Simulation summary

## Sc2MgN [P63/mmc], (0001) surface
RPBE results
H adsorption energy (RPBE): -1.29 eV

## AgAlP2S6 [Fdd2]
the study of doping limits (r2SCAN+rVV10, against HSE06's band edges) results
p-type pinning energy relative to the VBM: 0.57 eV
E_CBM − E_pin for n-type doping: 1.58 eV

## CuMg2AlSe4 [I-4]
r2SCAN+rVV10 results
shear modulus μ: 22 GPa
modulus of elasticity: 59 GPa

## Ca2Ag12Ga5 [R-3m], (10-10) surface
r2SCAN results
work function Φ: 4.18 eV